crystal  space group  system  functional  remark  formation energy E_f [eV]
RuLa2Si  R3m, rhombohedral  neutral boron in an interstitial position, 28-atom supercell, referenced to the pure elements  DFT-PBEsol  -  0.39
Na3NbSe4  I-43m  neutral Se vacancy, 32-atom cell, from the pure elements  DFT-PBEsol  -  3.42
Bi3InSb2Te9  -  neutral Te vacancy (site 2 of 9) in a sheet, 30-atom cell, from the pure elements  DFT-PBEsol  -  1.40
CuZr2As4  P-4m2, tetragonal  neutral arsenic vacancy (site 2 of 3), 28-atom supercell, referenced to the pure elements  DFT-r2SCAN  doubtful  0.28
WCa2SrN4  Pmn21, orthorhombic  neutral strontium vacancy, 32-atom supercell, referenced to the pure elements  DFT-HSE06  doubtful: it includes the strain energy of another functional's geometry  6.41
Sc6SiAs2Se3  C2/m, monoclinic  neutral selenium vacancy (site 2 of 2), 36-atom supercell, referenced to the pure elements  DFT (LDA)  doubtful: it includes the strain energy of another functional's geometry  4.40
neptunium monosulfide  Pm-3m, cubic  neutral neptunium vacancy, 32-atom simulation cell, Np-rich chemical potentials  DFT-PBEsol  -  -0.68
WMoAl10  P312  neutral W-on-Al antisite (site 2 of 5), 36-atom cell, from the pure elements  BEEF-vdW  doubtful: it includes the strain energy of another functional's geometry  0.92
VHf3C2As2  P3m1, trigonal  neutral hafnium vacancy (site 1 of 3), 32-atom supercell, referenced to the pure elements  r²SCAN+SOC  doubtful: it includes the strain energy of another functional's geometry  5.18
BaGaGeH  P3m1  neutral Ga vacancy, 36-atom cell, from the pure elements  DFT-PBEsol  -  2.93
AlGa5N3Sb3  Cm, monoclinic  neutral oxygen in an interstitial position, 36-atom supercell, referenced to the pure elements  DFT-HSE06  -  -2.49
ordered GaP0.5Sb0.5  P1, triclinic  neutral gallium on the antimony site (site 1 of 2), 32-atom supercell, referenced to the pure elements  DFT-HSE06  doubtful: it includes the strain energy of another functional's geometry  1.64
AlIn2P2As  P3m1, trigonal  neutral aluminum on the indium site (site 3 of 4), 48-atom supercell, referenced to the pure elements  rMS-RPBEl  doubtful: it includes the strain energy of another functional's geometry  -0.90
SnCuAu2Te4  I-42m, tetragonal  neutral hydrogen in an interstitial position, 32-atom supercell, referenced to the pure elements  DFT-r2SCAN  doubtful: it includes the strain energy of another functional's geometry  0.66
In2AgAu2  Pmmn, orthorhombic  neutral indium vacancy (10-fold site), 30-atom supercell, referenced to the pure elements  DFT-HSE06  doubtful: it includes the strain energy of another functional's geometry  1.35
Sc3GaN4  Cmmm  neutral Sc-on-Ga antisite, 32-atom cell, from the pure elements  DFT-PBEsol  -  -4.00
ScZr4Se8  R-3m  neutral C interstitial, 26-atom cell, from the pure elements  DFT-r2SCAN  -  2.17
InSe2  -  neutral indium vacancy in a sheet, 24-atom simulation cell, In-rich chemical potentials  DFT-r2SCAN  -  4.06
LaIrSbO  P4/nmm  neutral Sb-on-Ir antisite, 32-atom cell, from the pure elements  PET-MAD-S 1.6 (machine-learned potential)  -  2.51
LiAcSbH  P3m1  neutral H vacancy, 32-atom cell, from the pure elements  MACE-MPA-0 (machine-learned potential)  -  0.83
BaPdP  P-6m2  neutral Pd vacancy, 24-atom cell, from the pure elements  SevenNet-l3i5 (machine-learned potential)  -  1.21
La2AgSi  P21/m  neutral Ag vacancy, 32-atom cell, from the pure elements  SevenNet-0 (machine-learned potential)  -  0.57
YSc7N8  Fm-3m  neutral Sc vacancy (site 1 of 2), 32-atom cell, from the pure elements  PET-OMat-S (machine-learned potential)  -  8.83
Zn6S4SeTe  Cm, monoclinic  neutral zinc vacancy (site 5 of 6), 36-atom supercell, referenced to the pure elements  DFT-PBEsol  -  3.23
Ga2In4P3As3  Pm, monoclinic  neutral indium vacancy (site 3 of 4), 24-atom supercell, referenced to the pure elements  DFT-r2SCAN  doubtful  3.41
In2GaAlN4  P-42m  neutral Al-on-In antisite, 32-atom cell, from the pure elements  DFT-HSE06  -  -2.99
V2TaSi6  C222, orthorhombic  neutral tantalum vacancy, 36-atom supercell, referenced to the pure elements  DFT-HSE06  doubtful: it includes the strain energy of another functional's geometry  3.75
W3TaSe7Te  P3m1, trigonal  neutral selenium vacancy (site 6 of 7), 48-atom supercell, referenced to the pure elements  rev-vdW-DF2  doubtful: it includes the strain energy of another functional's geometry  3.30
CuAu4Pd3  C2/m, monoclinic  neutral copper vacancy, 32-atom supercell, referenced to the pure elements  vdW-DF-cx  doubtful: it includes the strain energy of another functional's geometry  1.55
ZrSc2S3  P63/mmc, hexagonal  neutral zirconium vacancy, 36-atom supercell, referenced to the pure elements  DFT-r2SCAN  -  1.05
La2Nb2O5S2  I4/mmm  neutral S vacancy, 33-atom cell, from the pure elements  DFT-r2SCAN  -  4.25
ordered Ga0.875Al0.125Se0.75S0.25  P3m1, trigonal  neutral gallium vacancy (site 4 of 7), 48-atom supercell, referenced to the pure elements  HSE06+D3(BJ)  doubtful: it includes the strain energy of another functional's geometry  3.36